Computed values

[DFT (r2SCAN)] Ti2TaNbCo12 [P4/mmm]: volume per atom = 11.4 A^3/atom
[LAK] BAl3As2P2 [Pm]: ΔHf = -0.40 eV atom⁻¹
[DFT (PBEsol)] In5AlP4Bi2 [P3m1]: ΔHf = -0.07 eV atom⁻¹
[rMS-RPBEl] La4HfZrO10 [Amm2]: median of the optical transition energies = 8.817 eV
[r2SCAN+D3(BJ)] ruthenium tetroxide [C2/c], at 1.5 GPa: median of the optical transition energies = 4.570 eV
[DFT (r2SCAN)] CrHf2NbN4 [I-4m2], on the lattice of CrTi2NbN4: average distance from each atom to its closest neighbor = 2.099 Å, average of the 6 shortest interatomic distances from the Hf site = 2.149 Å
[HSE12s] Gd3AlO [P-4m2], at 1.5 GPa: calculated band gap Eg = 0.00 eV
[LAK] Sn2Pb3Si3 [Amm2], +1.5% biaxial strain in the (001) plane (remark: doubtful: the k-mesh, or the interpolation on it, may be too coarse): electronic DOS in a window of about ±0.2 eV centered on the Fermi energy = 0.113 states/eV per atom
[DFT (PBEsol)] KPH [P1] (remark: doubtful): directional harmonic mean hole mass ⟨1/mh*⟩⁻¹ = 1.783 m_0
[PET-MAD-S 1.6+D3(BJ) (machine-learned potential)] yttrium tantalate [Cmc21], +1.5% uniaxial strain along [001]: strain energy = 1.621 meV per atom, longitudinal stress in uniaxial tension (+) or compression (−) = 2.794 GPa
[DFT (PBEsol)] AgKIn2O2 [Cm]: volume per atom = 22.4 A^3/atom
[r2SCAN+D3(BJ)] C16H10ZnN4O2 [P-1], +1.2% uniaxial strain along [100] (remark: doubtful: the cell isn't fully relaxed): directional harmonic mean hole mass ⟨1/mh*⟩⁻¹ = 2.549 m_0, strain energy = 0.102 meV per atom, longitudinal stress in uniaxial tension (+) or compression (−) = 0.072 GPa
[TASK] rhenium hexachloride [P-31m], +2% biaxial strain in the (0001) plane: electronic DOS in a window of about ±0.2 eV centered on the Fermi energy = 0.523 states/eV per atom, spin polarisation of the electronic states near the Fermi level = 100 %, largest on-site spin moment = 1.126 μ_B
[DFT (LDA)] RbCN [Pmmn]: bulk modulus B = 20 GPa
[hybrid DFT (HSE06)] Pb7STe6 [C2/m], +0.5% biaxial strain in the (001) plane: calculated minimum vertical band gap = 1.081 eV
[GW (G₀W₀@PBEsol)] B2 RuGa [Pm-3m], +1.5% biaxial strain in the (001) plane: electronic DOS in a window of about ±0.2 eV centered on the Fermi energy = 0.870 states/eV per atom, avg. Fermi velocity vF = 5.123 10⁵ m/s